Compound, Space group, Functional, Result
CaSnF4, "P4/mmm, tetragonal", DFT (r2SCAN), zz component of the Ca electric-field-gradient tensor in its principal axis system 0.49 ×10²¹ V/m²; asymmetry parameter of the electric field gradient at Ca 0.00; Ca quadrupolar coupling magnitude 0.483 MHz; frequency of the uppermost Ca NQR line 0.103 MHz; zz component of the Sn electric-field-gradient tensor in its principal axis system -0.92 ×10²¹ V/m²; asymmetry parameter of the electric field gradient at Sn 0.00
Ca2Pd2As, "Immm, orthorhombic", DFT (r2SCAN), zz component of the Ca electric-field-gradient tensor in its principal axis system 2.20 ×10²¹ V/m²; asymmetry parameter of the electric field gradient at Ca 0.47; Ca quadrupolar coupling magnitude 2.17 MHz; frequency of the uppermost Ca NQR line 0.455 MHz; zz component of the As electric-field-gradient tensor in its principal axis system -7.56 ×10²¹ V/m²; asymmetry parameter of the electric field gradient at As 0.52
YCuSnTe3, "Cmcm, orthorhombic", r2SCAN+rVV10, zz component of the Y electric-field-gradient tensor in its principal axis system -2.43 ×10²¹ V/m²; asymmetry parameter of the electric field gradient at Y 0.05; zz component of the Cu electric-field-gradient tensor in its principal axis system 0.64 ×10²¹ V/m²; asymmetry parameter of the electric field gradient at Cu 0.29; Cu quadrupolar coupling magnitude 3.43 MHz; frequency of the uppermost Cu NQR line 1.74 MHz
K6Ti2O7, "P21/c, monoclinic", DFT (r2SCAN), zz component of the Ti electric-field-gradient tensor in its principal axis system 3.24 ×10²¹ V/m²; asymmetry parameter of the electric field gradient at Ti 0.27; Ti quadrupolar coupling magnitude 19.4 MHz; frequency of the uppermost Ti NQR line 4.12 MHz
Hf4Zn3In, Pmmm, DFT (r2SCAN), zz component of the In electric-field-gradient tensor in its principal axis system -8.61 ×10²¹ V/m²; asymmetry parameter of the electric field gradient at In 0.40; In quadrupolar coupling magnitude 161 MHz; frequency of the uppermost In NQR line 26.4 MHz
RbGaThBr6, P-31c, r2SCAN+rVV10, zz component of the Br electric-field-gradient tensor in its principal axis system -6.53 ×10²¹ V/m²; asymmetry parameter of the electric field gradient at Br 0.63; Br quadrupolar coupling magnitude 48.8 MHz; frequency of the uppermost Br NQR line 26.0 MHz
Ba2RhAu, Amm2, DFT (r2SCAN), zz component of the Rh electric-field-gradient tensor in its principal axis system 3.94 ×10²¹ V/m²; asymmetry parameter of the electric field gradient at Rh 0.35
Y3Fe2Al3O12, "Ia-3d, cubic", r2SCAN+U, zz component of the Y electric-field-gradient tensor in its principal axis system -6.45 ×10²¹ V/m²; asymmetry parameter of the electric field gradient at Y 0.30; zz component of the Fe electric-field-gradient tensor in its principal axis system -0.66 ×10²¹ V/m²; asymmetry parameter of the electric field gradient at Fe 0.01; zz component of the Al electric-field-gradient tensor in its principal axis system -1.61 ×10²¹ V/m²; asymmetry parameter of the electric field gradient at Al 0.00